When C13H10N4S (C2/c, monoclinic) is calculated with HSE06, the calculated band gap is 2.2 eV.
We ran HSE06 on Pa2TeO8 (C2/m) and found that its calculated band gap is 3.7 eV.